Calculated properties

Compound	Space group	Method	Result
TaWAl2	Pm	DFT (r2SCAN)	C44 63.3 GPa; C55 90.7 GPa; C66 92.7 GPa; C15 0.8 GPa; C25 -49.9 GPa; C35 40.6 GPa
K2Tl2PbCl6	C2/m	r²SCAN+rVV10	E above hull 49 meV atom⁻¹; cohesive energy 3.23 eV/atom; density 4.15 g/cm³; DFT+SOC formation energy -1.572 eV/atom
Na4PuO4(OH)3·2H2O	P-1, triclinic	DFT (r2SCAN)	density-of-states mass of conduction electrons 14 m₀; effective conduction band density of states (300 K) 1.3e+21 cm^-3; energy offset of the next same-spin conduction band 0.00 eV; energy separation to the opposite-spin conduction band minimum 0.07 eV; valence-band hole effective mass 42 m₀; valence band DOS mass 19 m₀
CsNaTlAs	Imm2, orthorhombic	r²SCAN+rVV10	mean atomic volume 36.5 A^3/atom
GdCu2ScO2Se2	P4mm, tetragonal	DFT (r2SCAN)	Néel temperature TN 4.6 K; magnetic transition temperature from mean-field theory (MFT) 11 K; asymptotic Curie temperature -10 K; magnon bandwidth 0.80 meV; maximum spin-wave velocity 0.33 km s⁻¹
Hf2S3	R-3, rhombohedral	DFT (r2SCAN)	mean Hf Bader volume 13.0 Å^3; mean S Bader volume 25.2 Å^3
La2Ag3Al5	P-4m2	DFT (r2SCAN)	absorption cross section per unit volume of a small sphere in water from 400 to 700 nm 16 μm²/μm³; absorption cross section per unit volume of a small sphere in water from 700 to 1350 nm 4.9 μm²/μm³
BaZn2Ge2	I4/mmm, tetragonal	DFT (r2SCAN)	Ba 5d projected DOS at the Fermi level (states/eV per Ba atom) 0.28; Zn 3d projected DOS at the Fermi level (states/eV per Zn atom) 0.012; Ge 4s projected DOS at the Fermi level (states/eV per Ge atom) 0.047; Ge 4p projected DOS at the Fermi level (states/eV per Ge atom) 0.44